First-principles data

Formula; Symmetry; System; Theory; Remark; Result; experiment
Ni2ZnGa intermetallic; P4/mmm, tetragonal; (110) facet, 4.0 Å film; PBE; -; DOS within ~0.2 eV of E_F 0.682 states/eV per atom; -
galena (lead sulfide); Fm-3m, cubic; (001) facet, 14.8 Å film; PBEsol; -; surface formation energy 0.27 J/m^2; -
ZrMnAuIn intermetallic; P4mm, tetragonal; (110) facet, 4.9 Å film; PBE; -; "average distance from each atom to its closest neighbor 2.735 angstrom; extent of the slab's atomic coordinates along the surface normal 3.470 angstrom; shortest interatomic distance 2.614 angstrom"; -
lithium tantalum niobium oxide Li2TaNbO6; R3, rhombohedral; tin dopant on a niobium site, 1 in 4; PBEsol; -; "unit-cell edge length a 5.222 angstrom; unit-cell parameter c 14.17 angstrom; mean dopant-site bond length (CN = 6) 2.080 angstrom; relative variation of the volume per atom 0.724 %"; -
calcium nickel hydride CaNiH3; Pm-3m, cubic; -; revPBE; -; calculated bandgap 0.00 eV; -
alpha-Al2O3; R-3c; Ga substituting for Al, 1 in 16; PBE0@PBE; -; "calculated max. energy gap near E_F 8.425 eV; calculated E_gap (HOMO-LUMO) 8.425 eV"; undoped Al2O3 (α, corundum, R-3c): band gap = 8.75 eV
magnesium cadmium oxide Mg2CdO3; P-3m1, trigonal; (10-10) facet, 10.8 Å film; PBE; -; "average distance from each atom to its closest neighbor 2.043 angstrom; extent of the slab's atomic coordinates along the surface normal 9.716 angstrom; shortest interatomic distance 1.900 angstrom"; -
tetragonal rutile tin dioxide(001) slab; -; 8.0 Å film; PBEsol; -; E_vac − E_VBM 6.46 eV; SnO2 (P42/mnm): ionisation energy = 7.9 eV (valence band maximum relative to vacuum)
TaNb3 intermetallic; Fm-3m, cubic; -; optB88-vdW; doubtful: it includes the strain energy of another functional's geometry; ΔE_mix vs. Im-3m Ta and Im-3m Nb -2.339 meV per atom; -
InSc2N3; Immm; (010) surface, 9.1 Å film; optB88-vdW; doubtful: it includes the strain energy of another functional's geometry; surface formation energy 1.19 J/m^2; -
InGaO3; R-3; (0001) surface, 18.8 Å film; PBE+D3; doubtful: it includes the strain energy of another functional's geometry; surface formation energy 1.37 J/m^2; -
InAl3 intermetallic; -; slab cut parallel to the (0001) plane, about 8 Å thick; WC; -; calculated bandgap 0.00 eV; -